Zr3TiO in Pm-3m, (111) surface, ending in Zr3Ti over O and, on the other side, ending in O over Zr3Ti
functional: r²SCAN
average surface energy of the two slab faces: 1.87 J/m2
mean tensile surface stress τ (in-plane average): 1.1 N/m

(01$\bar{1}$2)-oriented Mn$_2$O$_{24}$P$_6$TiV$_3$ surface in R3, half a plane of Mn termination above 2 O and 4 O and, on the other side, half a plane of Mn termination above 2 O
functional: r²SCAN
average surface energy of the two slab faces: 0.79 J/m2
mean tensile surface stress τ (in-plane average): 0.4 N/m

(010)-oriented Co$_3$Mg$_2$O$_8$ surface in P$\bar{1}$, O termination above O and Mg
functional: r2SCAN+U
average surface energy of the two slab faces: 1.25 J/m2
energy of occupied surface states above the valence band maximum: 0.41 eV
mean tensile surface stress τ (in-plane average): 0.9 N/m

BaHgSn in P63/mmc, (10-11) surface, ending in Ba over Hg and, on the other side, ending in Hg over Sn
functional: r²SCAN
average surface energy of the two slab faces: 0.66 J/m2
mean tensile surface stress τ (in-plane average): 0.8 N/m

UV2Al20 in Fd-3m, (100) surface, ending in 4 Al over Al and, on the other side, ending in 2 Al over UAl4
functional: r²SCAN
average surface energy of the two slab faces: 1.35 J/m2
mean tensile surface stress τ (in-plane average): 2.2 N/m

(001)-oriented Ru$_2$ScTa surface in P4/mmm, Ru termination above Ta and, on the other side, Sc termination above Ru
functional: r²SCAN
average surface energy of the two slab faces: 2.41 J/m2
mean tensile surface stress τ (in-plane average): 2.0 N/m

LiNbO3-type ZnSnO3 in R3c, (0001) surface, ending in half a plane of Sn over 3 O and, on the other side, ending in half a plane of Sn over Zn
functional: r²SCAN
average surface energy of the two slab faces: 1.99 J/m2
mean tensile surface stress τ (in-plane average): -0.6 N/m

(210)-oriented N$_4$TaTi$_3$ surface in Pm$\bar{3}$m, Ti$_2$N$_2$ termination above TiTaN$_2$ and, on the other side, TiTaN$_2$ termination above Ti$_2$N$_2$
functional: r²SCAN
average surface energy of the two slab faces: 2.23 J/m2
mean tensile surface stress τ (in-plane average): 1.8 N/m

(001)-oriented Al$_2$Cr$_2$MnMo surface in P4mm, Cr termination above Cr and Al and, on the other side, Al termination above Mo
functional: r²SCAN
average surface energy of the two slab faces: 1.83 J/m2
mean tensile surface stress τ (in-plane average): 0.8 N/m

(31$\bar{3}$)-oriented Co$_5$Pt$_7$ surface in Cm, Co$_5$Pt$_7$ termination above Co$_5$Pt$_7$
functional: r²SCAN
average surface energy of the two slab faces: 1.77 J/m2
mean tensile surface stress τ (in-plane average): 2.8 N/m

(11$\bar{2}$6)-oriented OZr$_3$ surface in R32, O termination above 3 Zr and, on the other side, 3 Zr termination above O
functional: r²SCAN
average surface energy of the two slab faces: 1.81 J/m2
mean tensile surface stress τ (in-plane average): 1.8 N/m

(010)-oriented CdMg$_2$Se$_5$Zn$_2$ surface in Imm2, MgSe termination above MgSe and, on the other side, ZnSe termination above CdSe
functional: r2SCAN+rVV10
average surface energy of the two slab faces: 0.58 J/m2
mean tensile surface stress τ (in-plane average): 0.3 N/m

(001)-oriented CaF$_8$SrZn$_2$ surface in I$\bar{4}$, 2 F termination above CaZn and, on the other side, 2 F termination above SrZn
functional: r²SCAN
average surface energy of the two slab faces: 0.56 J/m2
energy of occupied surface states above the valence band maximum: 0.33 eV
mean tensile surface stress τ (in-plane average): 0.5 N/m

(110)-oriented C$_3$Y$_4$ surface in I$\bar{4}$3d, half a plane of C termination above C and Y
functional: r²SCAN
average surface energy of the two slab faces: 1.64 J/m2
mean tensile surface stress τ (in-plane average): 0.0 N/m

Au2AgAl in P4/mmm, (001) surface, ending in Au over Al and, on the other side, ending in Ag over Au
functional: r²SCAN
average surface energy of the two slab faces: 1.06 J/m2
mean tensile surface stress τ (in-plane average): 1.8 N/m

(001)-oriented Pd$_2$Si$_2$Yb surface in I4/mmm, Yb termination above Si and, on the other side, Si termination above 2 Pd
functional: r²SCAN
average surface energy of the two slab faces: 1.57 J/m2
mean tensile surface stress τ (in-plane average): 0.1 N/m